Relaxed structures from a DFT study of interstitial B in BiSbTe3 (P2/m)

They can include metastable forms and reference structures, such as a clean host or a free molecule. Learned potentials proposed many of the starting structures, and made any amorphous part.

A periodic cell (BBi10Sb10Te30, charge +1), relaxed in r2SCAN+rVV10:
51
Lattice="-7.5259 8.6777 0.0044 5.0161 4.3389 10.3884 2.5098 8.6777 -10.3928" pbc="T T T"
Bi -2.452 13.059 -8.378
Sb 1.299 10.882 -8.237
Te 0.122 13.071 -6.662
Te 0.022 8.44 -6.571
Te 3.785 10.846 -6.606
Te -3.756 15.215 -6.606
Te -1.486 6.475 -4.009
Te -4.949 12.858 -3.984
Te -1.126 10.862 -3.79
Te -1.154 15.208 -3.783
Te 2.474 13.059 -3.708
Te 2.464 8.686 -3.429
Sb 0.734 5.598 -2.372
Bi -2.416 8.691 -2.088
Sb -6.237 10.733 -2.072
Bi -2.47 13.024 -2.113
Bi 5.077 13.014 -2.053
Bi -2.327 17.41 -2.075
Sb 1.333 11.012 -1.962
Sb 1.264 15.186 -1.936
B 1.809 7.447 -1.635
Te 3.492 6.587 -0.286
Te 0.248 8.475 -0.283
Te -3.741 10.824 -0.091
Te -3.711 6.509 -0.026
Te -7.492 8.699 -0.022
Te 3.827 10.833 0.011
Te -0.019 13.026 -0.019
Te 3.776 15.161 0.01
Te 0.055 17.319 0.025
Te -0.155 4.086 0.251
Bi 2.468 4.324 1.969
Sb -1.185 6.466 1.97
Bi -4.992 8.689 2.002
Sb -1.253 10.89 2.011
Bi 2.599 12.972 1.98
Sb -1.122 15.227 2.028
Bi 2.532 8.697 2.052
Sb 6.306 10.879 2.079
Te -2.401 12.952 3.649
Te 1.256 6.471 3.736
Te 5.136 8.618 3.69
Te -2.398 8.665 3.656
Te 1.166 10.818 3.725
Te 1.26 15.147 3.715
Te 3.798 6.471 6.575
Te -3.653 10.874 6.593
Te -0.136 8.663 6.691
Te -0.075 12.965 6.687
Bi 2.405 8.629 8.282
Sb -1.245 10.854 8.435

A periodic cell (BBi10Sb10Te30, charge +1), relaxed in r2SCAN+rVV10:
51
Lattice="-7.5259 8.6777 0.0044 5.0161 4.3389 10.3884 2.5098 8.6777 -10.3928" pbc="T T T"
Sb 1.404 11.001 -8.404
Bi -2.451 12.82 -8.39
Te 0.111 12.995 -6.661
Te 0.222 8.522 -6.473
Te -4.021 15.376 -6.303
B 1.847 7.673 -5.043
Te -1.518 6.419 -3.869
Te 2.782 9.425 -3.926
Te -5.108 12.725 -3.866
Te -1.191 10.84 -3.675
Te -1.237 15.185 -3.694
Te 2.362 13.105 -3.564
Sb 1.231 6.545 -3.125
Bi 5.069 12.94 -2.065
Bi -2.605 12.995 -2.028
Bi -2.442 17.362 -1.96
Bi -2.545 8.628 -1.945
Sb -6.362 10.784 -1.94
Sb 1.138 10.882 -1.865
Sb 1.204 15.223 -1.909
Te 3.796 6.581 -0.033
Te -0.016 8.633 0.047
Te -3.82 10.806 0.034
Te 7.491 13.003 0.039
Te -0.033 4.342 0.081
Te -3.778 6.522 0.076
Te 3.79 10.876 0.089
Te -0.049 12.997 0.056
Te 3.739 15.17 0.14
Te 0 17.394 0.061
Sb -1.3 10.735 1.931
Bi 2.565 4.482 2
Sb -1.255 6.521 2.038
Bi 2.43 8.681 2.038
Sb 6.223 10.808 2.023
Sb -1.372 15.175 1.993
Bi -5.086 8.716 2.131
Bi 2.314 12.914 2.091
Te 1.339 2.372 3.718
Te 5.045 8.627 3.69
Te -2.465 8.652 3.738
Te -2.446 13.032 3.705
Te 1.192 6.523 3.799
Te 1.058 10.79 3.77
Te 1.234 15.13 3.782
Te 3.755 6.518 6.667
Te -3.608 10.879 6.657
Te -0.121 8.67 6.795
Te -0.104 13.035 6.771
Bi 2.476 8.646 8.463
Sb -1.256 10.851 8.51

A periodic cell (BBi10Sb10Te30, charge -1), relaxed in r2SCAN+rVV10:
51
Lattice="-7.5259 8.6777 0.0044 5.0161 4.3389 10.3884 2.5098 8.6777 -10.3928" pbc="T T T"
Te 2.522 8.687 -10.345
Sb 1.287 10.919 -8.403
Bi -2.548 13.028 -8.345
Te 0.066 13.134 -6.753
Te 0.079 8.685 -6.74
Te 3.772 10.837 -6.635
Te -3.798 15.191 -6.624
Te -1.183 6.497 -3.83
Te -1.222 10.856 -3.827
Te 2.42 8.672 -3.747
Te -5.118 12.96 -3.746
Te 2.452 13.041 -3.72
Te -1.335 15.012 -3.704
Sb 1.236 6.492 -2.057
Bi -2.506 8.66 -2.13
Sb 1.249 10.859 -2.061
Sb -6.34 10.835 -1.992
Bi -2.586 12.92 -2.037
Bi -2.541 17.314 -2.019
Bi 5.016 13.055 -1.941
Sb 1.215 15.103 -1.948
Te 0.03 8.653 -0.167
Te 0.039 4.284 -0.093
Te -3.789 6.475 -0.074
Te 0.058 13.059 -0.131
Te -3.858 10.774 -0.006
Te 3.759 10.83 -0.034
Te -3.774 15.149 -0.033
Te 3.727 15.269 0.01
Te -0.042 17.322 -0.005
Sb -1.378 6.731 1.866
Sb -1.337 10.662 1.896
Bi 2.489 8.674 1.996
Sb 6.334 10.898 1.97
Bi 2.465 13.011 1.976
Sb -1.259 15.154 1.953
Bi 2.49 4.361 2.054
Bi -4.774 8.693 2.076
B -2.221 8.702 2.757
Te 5.086 8.611 3.639
Te -2.436 12.843 3.646
Te 1.118 6.542 3.691
Te 1.157 10.808 3.67
Te 1.181 15.146 3.733
Te -2.468 8.669 4.862
Te 3.798 6.47 6.603
Te -0.114 12.989 6.645
Te -0.008 8.743 6.656
Te -3.817 10.965 6.7
Sb -1.279 10.869 8.338
Bi 2.607 8.66 8.358

A periodic cell (BBi20Sb20Te60, charge +2, atomic moments summing to 0.6 μB), relaxed in r2SCAN+rVV10:
101
Lattice="10.0357 4.3389 -10.3972 -2.5098 13.0166 10.3928 12.5419 4.3389 10.384" pbc="T T T"
Te 7.547 4.259 -6.632
Te 11.236 6.504 -6.627
Te 6.366 6.54 -3.755
Te 9.97 4.36 -3.678
Te 13.856 6.531 -3.741
Te 9.971 8.693 -3.678
Bi 5.026 4.356 -2.061
Sb 8.782 6.511 -1.987
Sb 16.277 6.551 -1.975
Bi 12.535 8.676 -2.022
Sb 8.798 10.86 -1.982
Te 3.509 6.63 -0.206
Te 3.741 2.178 -0.018
Te 7.492 4.355 -0.005
Te 11.277 6.513 0.016
Te 7.541 8.682 0.023
Te 15.027 8.675 0.037
Te 18.797 10.83 0
Te 11.288 10.855 0.022
Te 7.514 13.005 0.031
Te 15.036 13.013 0.021
Te 11.278 15.18 0.01
Bi 2.455 4.328 2.03
Bi 9.991 4.314 1.984
Sb 13.795 6.541 1.996
Bi 10.051 8.713 2.024
Sb 6.272 10.848 1.98
Sb 13.818 10.877 2.024
Bi 17.528 13.024 2.016
Sb 6.265 15.153 2.047
Sb 13.801 15.187 2.016
Bi 10.024 17.348 2.024
Sb 6.311 6.535 2.067
Bi 2.492 8.704 2.108
Bi 17.524 8.662 2.068
Sb 21.302 10.793 2.085
Bi 10.026 13.028 2.056
Te 5.058 4.325 3.684
Te 8.678 6.48 3.729
Te 5.065 8.676 3.716
Te 12.594 8.658 3.714
Te 8.694 10.838 3.748
Te 5.078 12.99 3.711
Te 12.616 13.021 3.72
Te 20.112 13.021 3.697
Te 12.592 17.357 3.688
Te 1.179 6.494 3.765
Te 16.217 6.483 3.751
Te 16.238 10.865 3.765
Te 8.714 15.19 3.771
Te 16.228 15.171 3.759
Te 11.067 10.854 6.427
Te 15.078 8.469 6.53
Te 11.312 6.466 6.634
Te 11.359 15.248 6.644
Te 18.925 15.253 6.621
Te 7.428 4.348 6.718
Te 3.799 6.505 6.656
Te -0.055 8.676 6.716
Te 7.366 8.658 6.707
Te 3.819 10.859 6.654
Te 7.447 13.043 6.726
Te 3.821 15.193 6.655
Te 14.995 17.436 6.697
Te 14.956 12.995 7.037
Sb 13.27 10.024 8.079
Bi 9.872 8.604 8.333
Bi 10.05 13.043 8.331
Bi 17.723 13.095 8.349
Bi 10.018 4.319 8.365
Sb 13.771 6.313 8.389
Sb 6.21 6.492 8.421
Bi 2.522 8.689 8.368
Sb -1.281 10.799 8.424
Sb 6.235 10.871 8.433
Bi 2.528 13.012 8.392
Sb 6.249 15.205 8.417
Sb 13.775 15.374 8.424
Bi 10.033 17.383 8.363
Bi 17.573 17.372 8.381
B 14.345 11.84 8.9
Te 12.747 12.882 10.187
Te 8.785 10.839 10.37
Te 5.009 13.017 10.39
Te 8.786 15.171 10.39
Te 16.303 15.19 10.414
Te 12.523 17.395 10.425
Te 16.293 19.528 10.413
Te 20.046 21.675 10.387
Te 12.434 8.511 10.488
Sb 11.293 10.798 12.403
Bi 7.513 13.006 12.429
Sb 3.749 15.187 12.394
Bi 15.052 17.348 12.398
Sb 11.287 15.239 12.451
Te 10.099 13 14.074
Te 6.187 15.172 14.128
Te 10.068 17.306 14.074
Te 13.724 15.194 14.169
Te 8.835 15.174 17.044
Te 12.483 17.274 17.091

A periodic cell (BBi10Sb10Te30, charge +2, atomic moments summing to 0.5 μB), relaxed in r2SCAN+rVV10:
51
Lattice="-7.5259 8.6777 0.0044 5.0161 4.3389 10.3884 2.5098 8.6777 -10.3928" pbc="T T T"
Sb 1.101 10.795 -8.585
Bi -2.512 13.091 -8.25
Te 0.068 8.708 -6.727
Te 0.13 12.967 -6.725
Te -3.828 15.234 -6.608
Te -1.18 6.51 -3.817
Te -1.2 10.832 -3.782
Te -1.245 15.159 -3.803
Te 2.399 8.691 -3.705
Te -5.119 13.029 -3.715
Te 2.401 13.02 -3.698
Te -1.189 19.526 -3.612
Bi -2.447 8.676 -2.054
Bi -2.529 12.958 -2.056
Sb 1.159 15.128 -2.105
Sb 1.222 6.504 -2.046
Sb 1.226 10.829 -1.952
Sb -6.302 10.887 -1.984
Bi 4.979 13.117 -2
Bi -2.614 17.237 -2.001
Te -0.01 4.314 -0.034
Te -3.753 6.465 -0.017
Te 0.01 8.653 -0.006
Te -3.765 10.822 -0.039
Te 3.766 10.855 -0.016
Te 0.001 13.04 -0.019
Te -3.739 15.186 -0.016
Te 3.777 15.213 0.02
Te -0.02 17.329 0.081
Bi -5.036 8.628 1.939
Sb -1.214 10.834 1.887
Sb -1.136 15.413 1.893
Bi 2.494 4.343 1.95
Sb -1.164 6.392 2.028
Bi 2.511 8.702 2.014
Sb 6.255 10.918 1.987
Bi 2.434 13.002 2.053
Te 1.221 6.48 3.722
Te 5.131 8.716 3.665
Te 1.184 10.827 3.734
Te -2.597 8.97 3.811
Te -2.574 12.716 3.796
Te 1.192 15.205 3.785
Te 1.554 2.17 3.861
B -3.715 10.854 4.513
Te 3.822 6.494 6.583
Te -0.059 8.666 6.647
Te -0.04 12.994 6.657
Bi 2.558 8.668 8.269
Sb -1.034 10.878 8.341
Te 5.005 4.333 10.361

A periodic cell (BBi10Sb10Te30, charge +2, atomic moments summing to 0.6 μB), relaxed in r2SCAN+rVV10:
51
Lattice="-7.5259 8.6777 0.0044 5.0161 4.3389 10.3884 2.5098 8.6777 -10.3928" pbc="T T T"
Sb 1.229 10.792 -8.448
Bi -2.527 13.008 -8.343
Te 0.11 8.627 -6.771
Te 3.695 10.863 -6.683
Te -3.779 15.196 -6.655
Te -0.074 12.632 -6.542
Te -1.247 6.536 -3.804
Te -1.241 10.825 -3.76
Te -1.205 15.196 -3.783
Te 2.456 8.706 -3.746
Te -5.096 13.047 -3.734
Te 2.429 12.98 -3.666
Sb 1.253 6.512 -2.102
Bi -2.506 8.672 -2.062
Sb -6.256 10.842 -2.075
Sb 1.256 10.834 -2.126
Bi -2.5 13.03 -2.045
Bi 5.021 13.044 -1.963
Sb 1.208 15.183 -1.984
Bi -2.504 17.326 -2.03
Te 3.74 6.53 -0.051
Te 0.049 17.373 -0.083
Te -7.486 8.675 -0.017
Te 3.761 10.83 -0.006
Te -3.762 10.888 -0.014
Te 0.004 13.055 -0.036
Te 3.76 15.216 -0.041
Te -0.155 4.631 0.125
Te -0.156 8.43 0.143
Te -3.445 6.501 0.159
B -1.23 6.522 0.808
Sb 6.306 10.855 1.949
Sb -1.238 15.228 1.929
Bi 2.497 4.351 1.98
Bi -5.027 8.725 2.033
Bi 2.54 8.724 2.039
Sb -1.241 10.923 1.965
Bi 2.486 13.049 1.992
Sb -1.295 6.509 3.097
Te -2.403 13.067 3.618
Te 5.116 8.695 3.66
Te 1.215 10.895 3.732
Te 1.164 15.198 3.714
Te 1.453 6.526 3.924
Te -2.507 9.019 3.857
Te 3.807 6.499 6.644
Te -0.087 8.695 6.646
Te -3.734 10.884 6.664
Te -0.099 13.106 6.682
Bi 2.485 8.664 8.269
Sb -1.331 10.826 8.285

A periodic cell (BBi10Sb10Te30, charge +3), relaxed in HSE06:
51
Lattice="-7.5259 8.6777 0.0044 5.0161 4.3389 10.3884 2.5098 8.6777 -10.3928" pbc="T T T"
Sb 1.277 10.818 -8.464
Bi -2.554 13.065 -8.362
Te 0.118 8.696 -6.782
Te -3.83 15.205 -6.685
Te 0.012 12.917 -6.543
Te -1.218 6.524 -3.828
Te 2.47 8.728 -3.758
Te -1.186 10.891 -3.79
Te -5.084 13.022 -3.749
Te -1.212 15.208 -3.72
Te 2.429 12.994 -3.641
Bi -2.471 8.686 -2.154
Sb 1.285 6.513 -2.15
Sb -6.232 10.844 -2.115
Sb 1.267 10.836 -2.144
Bi -2.493 13.029 -2.026
Bi 5.015 13.049 -1.965
Sb 1.202 15.186 -1.968
Bi -2.514 17.335 -2.015
Te 3.747 6.531 -0.052
Te 3.779 15.218 -0.052
Te 0.004 0.057 0.046
Te -0.125 4.632 0.024
Te -3.428 6.526 0.047
Te -0.134 8.445 0.042
Te 3.74 10.83 0.019
Te -3.789 10.876 -0.014
Te -0.024 13.012 0.005
Te 0.043 17.389 -0.046
B -1.214 6.529 0.6
Bi 2.541 4.32 1.933
Sb -1.243 15.23 1.918
Bi -5.048 8.706 2.01
Bi 2.554 8.741 2.027
Sb -1.214 10.92 1.967
Sb 6.273 10.885 1.952
Bi 2.504 13.072 1.982
Sb -1.227 6.527 2.853
Te 5.101 8.686 3.644
Te -2.401 13.042 3.589
Te 1.221 2.169 3.666
Te 1.213 10.91 3.699
Te 1.194 15.24 3.676
Te 1.362 6.498 3.919
Te -2.48 8.804 3.855
Te 3.789 6.461 6.621
Te -0.119 8.68 6.679
Te -3.694 10.864 6.673
Te -0.111 13.095 6.659
Bi 2.499 8.644 8.245
Sb -1.316 10.81 8.259

A periodic cell (BBi10Sb10Te30, charge +2, net moment 1 μB), relaxed in HSE06:
51
Lattice="-7.5259 8.6777 0.0044 5.0161 4.3389 10.3884 2.5098 8.6777 -10.3928" pbc="T T T"
Sb 1.283 10.863 -8.442
Bi -2.534 13.049 -8.409
Te 0.102 8.699 -6.752
Te 0.115 12.975 -6.792
Te 3.732 10.862 -6.691
Te -3.86 15.201 -6.707
Te -1.228 10.873 -3.779
Te -1.205 6.492 -3.728
Te 2.419 8.703 -3.715
Te 2.445 13.044 -3.725
Te -5.126 13.112 -3.685
Te -1.219 15.17 -3.735
Sb 1.266 6.495 -2.079
Bi -2.535 8.661 -2.113
Sb -6.345 10.815 -2.095
Sb 1.252 10.845 -2.094
Bi -2.496 13.016 -2.056
Sb 1.259 15.167 -2.118
Bi 5.019 12.986 -2.015
Bi -2.503 17.367 -2.028
Te 3.738 10.865 -0.051
Te 0.038 4.334 -0.017
Te -3.764 6.532 -0.038
Te 3.761 6.552 -0.011
Te 3.765 15.172 0.002
Te 0.005 17.405 -0.037
Te -0.158 8.982 0.13
Te -0.165 12.763 0.147
Te -3.426 10.845 0.165
B -1.226 10.863 0.808
Sb -1.284 6.451 1.941
Sb 6.283 10.889 1.924
Bi 2.492 4.391 2.018
Bi -5.042 8.67 2.041
Bi 2.499 8.688 1.968
Bi 2.547 13.068 2.028
Sb -1.244 15.273 1.964
Sb -1.288 10.854 3.079
Te 5.125 8.729 3.59
Te 1.177 6.521 3.675
Te 1.208 15.235 3.699
Te -2.578 8.301 3.818
Te -2.498 13.356 3.825
Te 1.442 10.869 3.891
Te -3.707 10.859 6.648
Te 3.819 6.539 6.69
Te -0.094 13.033 6.666
Te -0.089 8.622 6.753
Bi 2.514 8.698 8.444
Sb -1.306 10.838 8.42
Te -2.458 13.028 10.305

A periodic cell (BBi10Sb10Te30, charge +1), relaxed in HSE06:
51
Lattice="-7.5259 8.6777 0.0044 5.0161 4.3389 10.3884 2.5098 8.6777 -10.3928" pbc="T T T"
Sb 1.31 10.843 -8.457
Bi -2.536 13.043 -8.424
Te 0.123 8.717 -6.766
Te 0.128 12.931 -6.829
Te -3.892 15.18 -6.718
Te -1.226 10.883 -3.764
Te -1.178 6.525 -3.718
Te 2.412 8.723 -3.699
Te 2.42 13.036 -3.713
Te -5.116 13.125 -3.671
Te -1.236 15.128 -3.7
Sb 1.258 6.479 -2.064
Bi -2.533 8.683 -2.106
Sb -6.365 10.813 -2.109
Sb 1.232 10.842 -2.06
Sb 1.258 15.178 -2.117
Bi -2.501 13.006 -1.991
Bi 5.016 12.985 -2.024
Bi -2.503 17.374 -2.041
Te 0.06 4.299 -0.083
Te -3.779 6.53 -0.065
Te 3.73 10.866 -0.067
Te 0.034 17.458 -0.081
Te 3.787 6.563 -0.027
Te 3.792 15.194 -0.029
Te -0.188 9.005 0.214
Te -0.19 12.734 0.231
Te -3.411 10.839 0.264
B -1.24 10.86 1.02
Sb -1.306 6.429 1.901
Sb 6.287 10.891 1.926
Sb -1.236 15.288 1.911
Bi 2.517 4.407 2.014
Bi -5.022 8.636 2.024
Bi 2.48 8.708 1.977
Bi 2.554 13.067 2.005
Sb -1.314 10.841 3.329
Te 5.141 8.737 3.565
Te 1.253 2.188 3.689
Te 1.135 6.538 3.656
Te -2.652 8.127 3.75
Te 1.212 15.23 3.677
Te 1.532 10.908 3.843
Te -2.5 13.478 3.754
Te -3.711 10.863 6.613
Te -0.064 13.05 6.628
Te 3.795 6.547 6.674
Te -0.101 8.607 6.726
Bi 2.518 8.691 8.43
Sb -1.307 10.851 8.382
Te -2.46 13.02 10.245

A periodic cell (BBi10Sb10Te30, net moment 1 μB), relaxed in HSE06:
51
Lattice="-7.5259 8.6777 0.0044 5.0161 4.3389 10.3884 2.5098 8.6777 -10.3928" pbc="T T T"
Te -5.022 17.325 -10.355
Sb 1.378 11.03 -8.451
Bi -2.512 12.982 -8.231
Te 0.116 13.004 -6.704
Te 0.234 8.497 -6.477
Te -4.064 15.394 -6.271
B 1.822 7.711 -4.989
Te -1.543 6.395 -3.867
Te 2.79 9.438 -3.931
Te -5.095 12.739 -3.871
Te -1.22 15.166 -3.669
Te -1.178 10.828 -3.633
Te 2.368 13.062 -3.545
Sb 1.194 6.528 -3.129
Sb -6.351 10.757 -1.964
Bi -2.582 13.004 -2.037
Bi -2.417 17.39 -1.96
Bi -2.556 8.61 -1.929
Sb 1.193 10.906 -1.897
Bi 4.993 13.037 -1.937
Sb 1.229 15.228 -1.893
Te -3.812 10.775 0.035
Te -3.693 15.238 -0.024
Te 0.016 17.372 0.035
Te -0.051 4.305 0.077
Te -3.761 6.503 0.07
Te -0.027 8.657 0.073
Te 3.805 10.847 0.088
Te -0.021 12.992 0.064
Te 3.72 15.158 0.07
Sb -1.278 10.727 1.928
Bi 2.566 4.466 1.992
Sb -1.272 6.538 2.004
Bi 2.45 8.683 2.03
Sb -1.371 15.172 1.968
Bi -5.084 8.694 2.112
Sb 6.25 10.801 2.082
Bi 2.322 12.981 2.074
Te 1.305 2.344 3.657
Te 1.197 6.509 3.747
Te -2.448 8.639 3.703
Te 5.067 8.617 3.679
Te 1.089 10.795 3.73
Te -2.45 13.037 3.666
Te 1.206 15.162 3.753
Te 3.766 6.494 6.701
Te -3.628 10.888 6.714
Te -0.124 8.652 6.798
Te -0.101 13.017 6.783
Bi 2.443 8.611 8.468
Sb -1.296 10.834 8.483

A periodic cell (BBi10Sb10Te30, charge -1), relaxed in HSE06:
51
Lattice="-7.5259 8.6777 0.0044 5.0161 4.3389 10.3884 2.5098 8.6777 -10.3928" pbc="T T T"
Bi -2.378 12.975 -8.433
Sb 1.543 10.081 -8.134
B 1.552 7.988 -7.315
Te 0.016 13.192 -6.693
Te -4.082 15.605 -6.608
Te -0.101 8.762 -6.019
Te 2.546 12.872 -3.839
Te -1.237 6.458 -3.699
Te 2.398 8.719 -3.668
Te -1.206 10.98 -3.693
Te -1.229 15.241 -3.743
Te -5.063 13.122 -3.636
Bi 5.059 12.964 -2.161
Sb 1.281 10.857 -2.105
Bi -2.47 17.338 -2.067
Bi -2.481 8.697 -2.017
Sb -6.272 10.855 -2.024
Bi -2.451 13.105 -1.957
Sb 1.318 15.188 -2.001
Sb 1.205 6.432 -1.925
Te 0.154 17.181 -0.284
Te 0.025 4.348 -0.054
Te -3.728 6.531 -0.02
Te 3.76 6.614 -0.006
Te 0.015 8.759 -0.018
Te -3.734 10.911 -0.03
Te 3.745 10.974 0.059
Te 0.071 13.076 0.057
Te 3.686 15.211 0.082
Sb 6.224 10.649 1.652
Sb -1.212 10.903 1.919
Sb -1.203 15.189 1.905
Bi 2.481 4.4 1.974
Sb -1.286 6.493 2.037
Bi -4.932 8.738 1.992
Bi 2.45 8.715 2.027
Bi 2.567 13.057 2.249
Te -2.392 8.719 3.627
Te 5.116 8.757 3.56
Te -2.414 13.088 3.594
Te 1.198 6.511 3.732
Te 1.198 15.283 3.737
Te 1.369 2.194 3.759
Te 1.153 10.849 3.775
Te 3.834 6.543 6.629
Te -0.026 8.637 6.648
Te -3.635 10.873 6.607
Te -0.046 13.073 6.684
Sb -1.196 10.828 8.318
Bi 2.511 8.653 8.374
Te -2.36 12.978 10.148

A periodic cell (BBi10Sb10Te30, charge +3), relaxed in DD-RSH-CAM:
51
Lattice="-7.5259 8.6777 0.0044 5.0161 4.3389 10.3884 2.5098 8.6777 -10.3928" pbc="T T T"
Sb 1.272 10.834 -8.453
Bi -2.548 13.06 -8.35
Te 0.118 8.689 -6.776
Te 3.732 10.846 -6.703
Te -3.817 15.209 -6.663
Te 0.002 12.895 -6.512
Te -1.234 6.517 -3.846
Te 2.478 8.728 -3.777
Te -1.199 10.904 -3.818
Te -5.075 13.031 -3.771
Te -1.22 15.201 -3.753
Te 2.427 13.007 -3.657
Sb 1.283 6.517 -2.159
Bi -2.472 8.686 -2.163
Sb -6.232 10.848 -2.12
Sb 1.263 10.835 -2.149
Bi -2.496 13.027 -2.04
Bi 5.016 13.045 -1.977
Sb 1.201 15.194 -1.974
Bi -2.506 17.337 -2.029
Te 3.749 6.53 -0.053
Te 3.777 15.22 -0.056
Te 0.008 0.05 0.037
Te -0.123 4.627 0.025
Te -3.441 6.524 0.044
Te -0.128 8.45 0.045
Te 3.737 10.833 0.014
Te -3.787 10.87 -0.019
Te -0.023 13.013 0.001
Te 0.045 17.394 -0.046
B -1.217 6.53 0.598
Bi 2.531 4.329 1.949
Sb -1.233 15.233 1.922
Bi -5.043 8.71 2.024
Bi 2.548 8.733 2.042
Sb -1.218 10.906 1.977
Sb 6.28 10.874 1.955
Bi 2.503 13.072 1.994
Sb -1.228 6.525 2.865
Te -2.403 13.045 3.598
Te 5.099 8.679 3.66
Te 1.222 10.905 3.725
Te 1.204 15.238 3.701
Te -2.491 8.817 3.887
Te 1.38 6.5 3.957
Te 3.775 6.463 6.604
Te -3.708 10.865 6.637
Te -0.1 13.091 6.642
Te -0.102 8.68 6.659
Bi 2.501 8.645 8.239
Sb -1.32 10.811 8.25

A periodic cell (BBi10Sb10Te30, charge +2, net moment 1 μB), relaxed in DD-RSH-CAM:
51
Lattice="-7.5259 8.6777 0.0044 5.0161 4.3389 10.3884 2.5098 8.6777 -10.3928" pbc="T T T"
Sb 1.286 10.858 -8.439
Bi -2.53 13.05 -8.396
Te 0.118 12.97 -6.771
Te 0.107 8.696 -6.728
Te 3.737 10.862 -6.661
Te -3.859 15.2 -6.677
Te -1.205 6.493 -3.753
Te -1.234 10.875 -3.807
Te -1.227 15.171 -3.765
Te 2.419 8.706 -3.741
Te 2.444 13.046 -3.747
Te -5.126 13.108 -3.71
Sb 1.27 6.499 -2.082
Bi -2.534 8.662 -2.122
Sb -6.348 10.824 -2.103
Sb 1.254 10.848 -2.1
Bi -2.505 13.015 -2.066
Sb 1.257 15.17 -2.122
Bi 5.019 12.989 -2.029
Bi -2.504 17.368 -2.041
Te 0.04 4.335 -0.018
Te -3.765 6.534 -0.037
Te 3.761 6.551 -0.013
Te 3.736 10.865 -0.049
Te 3.76 15.171 0.001
Te 0.003 17.4 -0.034
Te -0.155 8.974 0.126
Te -0.158 12.767 0.144
Te -3.435 10.845 0.162
B -1.226 10.861 0.804
Sb -1.281 6.451 1.943
Sb 6.286 10.889 1.926
Bi 2.497 4.39 2.032
Bi 2.499 8.69 1.983
Bi 2.546 13.063 2.043
Sb -1.243 15.268 1.968
Bi -5.037 8.669 2.053
Sb -1.292 10.85 3.086
Te 5.128 8.728 3.61
Te 1.176 6.521 3.705
Te 1.211 15.234 3.728
Te -2.577 8.291 3.848
Te 1.448 10.866 3.924
Te -2.497 13.358 3.856
Te -3.711 10.859 6.618
Te -0.097 13.034 6.646
Te 3.805 6.542 6.656
Te -0.089 8.633 6.728
Bi 2.511 8.698 8.43
Sb -1.303 10.841 8.412
Te -2.456 13.032 10.308

A periodic cell (BBi10Sb10Te30, charge +1), relaxed in DD-RSH-CAM:
51
Lattice="-7.5259 8.6777 0.0044 5.0161 4.3389 10.3884 2.5098 8.6777 -10.3928" pbc="T T T"
Sb 1.312 10.841 -8.454
Bi -2.531 13.046 -8.409
Te 0.131 12.932 -6.807
Te 0.128 8.715 -6.742
Te -3.891 15.181 -6.688
Te -1.231 10.886 -3.791
Te -1.175 6.526 -3.74
Te 2.413 8.725 -3.725
Te 2.42 13.037 -3.734
Te -5.117 13.117 -3.696
Te -1.244 15.127 -3.727
Sb 1.265 6.483 -2.068
Bi -2.532 8.684 -2.115
Sb -6.368 10.822 -2.119
Sb 1.233 10.844 -2.066
Sb 1.256 15.182 -2.12
Bi -2.502 17.375 -2.054
Bi -2.51 13.003 -2.001
Bi 5.015 12.988 -2.036
Te 0.061 4.301 -0.08
Te -3.778 6.533 -0.062
Te 3.728 10.865 -0.063
Te 0.033 17.451 -0.076
Te 3.787 6.563 -0.027
Te 3.787 15.192 -0.028
Te -0.186 8.996 0.207
Te -0.184 12.736 0.228
Te -3.423 10.837 0.261
B -1.242 10.856 1.016
Sb -1.298 6.428 1.897
Sb 6.289 10.892 1.929
Sb -1.23 15.284 1.911
Bi 2.519 4.404 2.026
Bi -5.024 8.636 2.032
Bi 2.482 8.706 1.991
Bi 2.557 13.065 2.017
Sb -1.318 10.832 3.336
Te 5.143 8.731 3.584
Te 1.258 2.188 3.718
Te 1.135 6.537 3.686
Te 1.216 15.231 3.706
Te -2.647 8.128 3.77
Te -2.495 13.476 3.783
Te 1.535 10.905 3.875
Te 3.776 6.552 6.643
Te -3.711 10.863 6.584
Te -0.069 13.051 6.608
Te -0.103 8.62 6.701
Bi 2.513 8.695 8.414
Sb -1.302 10.854 8.372
Te -2.461 13.024 10.253

A periodic cell (BBi10Sb10Te30, net moment 1 μB), relaxed in DD-RSH-CAM:
51
Lattice="-7.5259 8.6777 0.0044 5.0161 4.3389 10.3884 2.5098 8.6777 -10.3928" pbc="T T T"
Sb 1.372 11.008 -8.438
Bi -2.513 12.991 -8.225
Te 0.115 12.998 -6.679
Te 0.23 8.511 -6.472
Te -4.05 15.377 -6.279
B 1.826 7.703 -4.995
Te -1.547 6.402 -3.885
Te 2.782 9.442 -3.936
Te -5.098 12.738 -3.882
Te -1.176 10.82 -3.664
Te -1.228 15.175 -3.694
Te 2.362 13.06 -3.561
Sb 1.195 6.535 -3.116
Sb -6.353 10.769 -1.965
Bi -2.576 12.998 -2.044
Bi 4.998 13.035 -1.959
Bi -2.427 17.391 -1.968
Bi -2.55 8.615 -1.944
Sb 1.184 10.903 -1.882
Sb 1.221 15.226 -1.892
Te -3.816 10.783 0.033
Te 7.515 12.988 0.029
Te -3.702 15.237 -0.032
Te 0.015 17.368 0.037
Te -0.044 4.312 0.073
Te -3.763 6.501 0.069
Te -0.024 8.649 0.071
Te 3.793 10.854 0.086
Te -0.028 12.996 0.061
Te 3.714 15.174 0.086
Sb -1.281 10.737 1.934
Bi 2.565 4.466 1.997
Sb -1.267 6.53 2.01
Bi 2.452 8.68 2.042
Sb -1.36 15.165 1.972
Bi -5.077 8.688 2.116
Sb 6.255 10.796 2.071
Bi 2.347 12.975 2.094
Te 1.311 2.339 3.682
Te -2.447 8.637 3.722
Te 5.072 8.617 3.696
Te -2.442 13.029 3.691
Te 1.198 6.506 3.776
Te 1.086 10.798 3.752
Te 1.211 15.165 3.778
Te 3.76 6.498 6.668
Te -3.631 10.896 6.686
Te -0.128 8.655 6.779
Te -0.101 13.02 6.765
Bi 2.446 8.612 8.458
Sb -1.289 10.835 8.478
